Simulation summary

monoclinic ZrO2 [P21/c], Nb on Zr's site next to Y on Zr's site, charge +1, spin 1/2, about C1 symmetry, nucleus: Nb with 7 O at 1.89 to 2.28 Å, part of the defect, 3.69 Å from the atom with the most spin; HSE06; spin density integrated over the atom's Voronoi cell: -0.002 electrons; d-projected spin magnetization within the atom's PAW sphere: -0.002 electrons
gallium arsenide, Mn-for-Ga substitution, charge 0, spin 2, about C3v symmetry, nucleus: Mn with 4 As at 2.50 to 2.52 Å, part of the defect and with the most spin; HSE06; spin density integrated over the atom's Voronoi cell: 4.612 electrons; site-projected net spin of s character (PAW sphere): 0.040 electrons; PAW-sphere p spin population of the atom: 0.055 electrons; d-projected spin magnetization within the atom's PAW sphere: 4.222 electrons